splitting of surface-bound SiFN(CH3)2 into surface-bound SiN(CH3)2 and one fluorine adatom on the silicon/titanium-terminated (131) face of C54 TiSi2 (a-axis shortest, c-axis longest) by r2SCAN+rVV10//rev-vdW-DF2 (remark: not checked against measurements) => energy change of the surface reaction, each species adsorbed on its own -0.48 eV
α-cristobalite SiO2(101) with 4.9 single silanols per nm², reaction Sn-O-H* + InMe3 → Sn-O-InMe2* + CH4 (next cycle's ligand exchange; following O-H* + SnCl4 → O-SnCl3* + HCl and then O-SnCl3* + H2O → O-SnCl2(OH)* + HCl and then O-SnCl2(OH)* + H2O → O-SnCl(OH)2* + HCl and then O-SnCl(OH)2* + H2O → O-Sn(OH)3* + HCl; the grafted Sn is bonded to one O and one OH of the surface), 1.63 nm² cell by RPBE//r2SCAN+rVV10 (remark: not checked against measurements; other bonds change too; the starting surface has a lower form) => reaction energy with reactants and products at infinite separation -1.16 eV, reaction energy ΔE from non-interacting reactants to adsorbed products, desorption not included -1.04 eV, gaseous product desorption energy -0.12 eV
Ge(110) with one H bonded to every outermost Ge atom, etch step (*Ge)(*GeH)2Ge• + HF(g) → (*Ge)(*GeH)2GeF + H(g) (the dangling bond taking F from HF), 1.36 nm² cell by RPBE//r2SCAN+rVV10 (remark: not checked against measurements) => ΔE (separated reactants → separated products) 1.29 eV
Ir(CH2CH)(C2H4)(acac)(ads) → Ir(CH2CH)(C2H4)(ads) + acac(ads) on Ir(100), acac: acetylacetonate by optB88-vdW//rev-vdW-DF2 (remark: this method puts whole depositions too far uphill) => energy change of the surface reaction, each species adsorbed on its own -0.32 eV
AlH(CH3)2* → Al(CH3)2* + H* step on NiAl(110) with Al/Ni termination and a dmap precoverage of 2.4 nm⁻², 1.64 nm² cell, dmap: 1-dimethylamino-2-propoxide by r2SCAN+rVV10//rev-vdW-DF2 (remark: this method puts whole depositions too far uphill; the layer rearranges into a higher form than its reference, and a lower one may exist; an adsorbed state may be short-lived; the layer rearranges into a lower form than its reference; the layer has a lower arrangement that the search missed) => energy change of the surface reaction, each species adsorbed on its own -0.09 eV
CH3NH* fragmentation step giving CH3* + NH* on a RuAl(110) slab with an Al/Ru mixed termination by RPBE//rev-vdW-DF2 (remark: not checked against measurements) => energy change of the surface reaction, each species adsorbed on its own -0.27 eV
ZrBr3–H bond-breaking step ZrHBr3* → ZrBr3* + H* on Al-terminated D023-ZrAl3(110) by rev-vdW-DF2 (remark: this method puts whole depositions too far uphill) => energy change of the surface reaction, each species adsorbed on its own 0.52 eV
adsorbate-free Pt(111), reaction C5H5* + H* → CpH (ligand's removal by adsorbed hydrogen; following CpH → C5H5* + H*), 1.07 nm² cell by rev-vdW-DF2//r2SCAN+rVV10 (remark: not checked against measurements; its electronic state is in doubt) => reaction energy to the separated products 2.28 eV, reaction energy to the adsorbed products, before desorption 0.08 eV, product desorption energy 2.21 eV
bare diamond(100), with symmetric dimers (2×1), etch step F2(g) → 2 F (each on 1 C) (F2 breaking its F-F bond), 1.01 nm² cell by HSE06-D3(BJ)//r2SCAN+rVV10 (remark: not checked against measurements; r2SCAN+rVV10's magnetism here may be an artefact) => relative energy of the product (separated reactants = 0) -7.39 eV
CNH2* dissociation into NH2* and C* on the Al-terminated Ni2Al3(10-11) surface by optB88-vdW//rev-vdW-DF2 (remark: not checked against measurements) => energy change of the surface reaction, each species adsorbed on its own -1.64 eV
Langmuir–Hinshelwood step SiH4* + I* → SiH3* + HI* on the (321) surface of Mo precovered with 6.3 I per nm², 1.11 nm² cell by optB88-vdW//rev-vdW-DF2 (remark: not checked against measurements; an adsorbed state may be short-lived; it may split as it lands) => energy change of the surface reaction, each species adsorbed on its own 0.82 eV
MoOBr3(ads) → MoBr3(ads) + O(ads) on hexagonal MoSi2(10-11) (Si termination) by RPBE//rev-vdW-DF2 (remark: this method puts whole depositions too far uphill; the surface itself rearranges) => energy change of the surface reaction, each species adsorbed on its own -0.27 eV
reaction CH2C* → CH2* + C* on Al/Cu-terminated η2-CuAl(001) (axes b < c < a) by RPBE//rev-vdW-DF2 (remark: not checked against measurements) => energy change of the surface reaction, each species adsorbed on its own 0.38 eV
Rh–CH3C(O)CHC(CH2)O bond cleavage in Rh(CH3C(O)CHC(CH2)O)(CO)2*, yielding Rh(CO)2* and CH3C(O)CHC(CH2)O*, on Rh(100) by r2SCAN+rVV10//rev-vdW-DF2 (remark: this method puts whole depositions too far uphill) => energy change of the surface reaction, each species adsorbed on its own -0.13 eV
otherwise clean Si0.5Ge0.5(001)-2×1, strained to the lattice of Si (−2.0%), reaction Si2H5* → SiH2* + SiH3* (decomposition of an adsorbed fragment; the group's SiH3 moves to a surface Si atom that is two bonds from its site, and its Si atom bonds to a surface Ge atom that is two bonds from its site) at the two atoms of one dimer (Si-Si2H5 and Si-H), 2.36 nm² cell by RPBE//r2SCAN+rVV10 (remark: not checked against measurements; one random arrangement of the alloy; other bonds change too; the product isn't quite the equation's; the reference surface isn't in its lowest form) => energy change of the reaction 1.59 eV
reaction (MeCp)* → cyclo[C(CH2)CHCHCHCH]* + H* on Hf/N-terminated HfN(100) by rev-vdW-DF2 (remark: not checked against measurements) => energy change of the surface reaction, each species adsorbed on its own -0.34 eV
CH3OH* → CH3* + OH* over Ru(0001) precovered with 1,3-cyclohexadiene at 1.9 nm⁻², 1.59 nm² cell, chd: 1,3-cyclohexadiene by r2SCAN+rVV10//rev-vdW-DF2 (remark: not checked against measurements) => energy change of the surface reaction, each species adsorbed on its own -1.10 eV
Si(111), with one F on each top Si atom, etch step (*Si)3SiF + Br(g) → (*Si)2SiBrF + *Si• (Br• breaking the Si-Si back bond), 1.15 nm² cell by HSE06-D3(BJ)//r2SCAN+rVV10 (remark: not checked against measurements; its electronic state is in doubt; without the halogen atom's spin-orbit coupling) => energy of reaction, separated reactants to product -1.01 eV
the reaction Al(N(CH3)2)2(iPr-amd)* → Al(N(CH3)2)(iPr-amd)* + N(CH3)2* on Al/Cu-terminated θ-CuAl2(101), iPr-amd: N,N'-diisopropylacetamidinate by r2SCAN+rVV10//rev-vdW-DF2 (remark: this method puts whole depositions too far uphill) => energy change of the surface reaction, each species adsorbed on its own -0.90 eV
fluorinated α-Al2O3 (0001) surface with an F coverage of 15.3 nm⁻², ligand transfer F* + SiCl4 → Cl* + SiFCl3, which hands Cl to a top Al atom (originally bonded to 3 O and 3 F; already with 2 Cl in place of as many F), 1.37 nm² cell by rev-vdW-DF2//r2SCAN+rVV10 (remark: not checked against measurements; a surface atom is also pulled from its site) => final-state energy before desorption, relative to the separated reactants 1.12 eV
β-Si3N4(0001) with 6.0 NH2 and 6.0 NH per nm², etch step (*N)2(*NH)Ti(NH2) + HCl(g) → (*N)2(*NH)TiCl + NH3(g) (HCl replacing NH2; Ti in place of the reacting Si atom), 1.50 nm² cell by HSE06-D3(BJ)//r2SCAN+rVV10 (remark: not checked against measurements) => ΔE_rxn with reactants and products at infinite separation -1.35 eV, adsorbed product complex energy with respect to the isolated reactants -1.49 eV, desorption energy of the gas-phase product 0.15 eV
non-crystalline Si2N2O with functional groups at areal densities of 1.7 nm⁻² (NH2), 3.4 nm⁻² (OH) and 3.4 nm⁻² (NH), etch step (*NH)2(*O)SiF + HCl(g) → (*NH)2SiClF + *OH (HCl breaking the Si-O back bond), at the Si that starts bonded to F at 1.59, O at 1.64, N at 1.69 and N at 1.71 Å, whose 1.64 Å bond breaks, 1.18 nm² cell by RPBE//r2SCAN+rVV10 (remark: not checked against measurements; one patch of a glass that a learned potential made; one site of one small amorphous model; the surface is metastable, as it has a lower form) => energy change on forming the product from the separated reactants at the most favourable site identified 0.03 eV
hydroxylated monoclinic HfO2(-111), with 2.3 terminal OH, 2.3 bridging OH and 2.3 H2O per nm², reaction O-H* + GaMe3 → O-GaMe2* + CH4 (first ligand exchange), 1.31 nm² cell by HSE06-D3(BJ)//r2SCAN+rVV10 (remark: not checked against measurements) => energy of the separated products relative to the separated reactants -2.09 eV, reaction energy from separated reactants to separated products, best site found -2.22 eV, product-complex energy relative to the separated reactants (products adsorbed, not yet desorbed) -2.39 eV, product desorption energy 0.30 eV